First-principles data

Calculations on Ni in place of one Mo atom 0.1 Å below the Mo/Si-terminated tetragonal MoSi2(110) surface with r2SCAN+rVV10 on rescaled rev-vdW-DF2 geometries (remark: the same calculation in rev-vdW-DF2 missed its lab check on pure metals) yield a substitution energy relative to bulk Mo and ferromagnetic bulk Ni of -0.55 eV and a ΔE_seg (this site minus the equivalent site at 4.6 Å depth) of -3.00 eV.

Calculations on Mo in place of one Si atom 4.4 Å below the Si-terminated tetragonal WSi2(112) surface with RPBE on rescaled rev-vdW-DF2 geometries (remark: the same calculation in rev-vdW-DF2 missed its lab check on pure metals) yield a reaction energy ΔE for host + Mo(s) → Mo-substituted host + Si(s) of 2.00 eV.